Task: estimate the RPBE result for GaSb (F-43m) (in tension along [211], other stresses relaxed) (remark: not checked against measurements).
Answer: engineering tensile strain at peak stress 17.5 %

Q: What does harmonic transition-state theory on RPBE//rev-vdW-DF2 give for the reaction MoO2(CH3C(O)CHC(CH2)O)(acac)* → MoO2(acac)* + CH3C(O)CHC(CH2)O* on Mo(111) (acac: acetylacetonate)?
A: The decadic logarithm of the forward rate coefficient in s⁻¹ at 200 °C is 10.7, the decadic logarithm of the forward rate coefficient in s⁻¹ at 300 °C is 11.4 and the decadic logarithm of the forward rate coefficient in s⁻¹ at 400 °C is 11.9.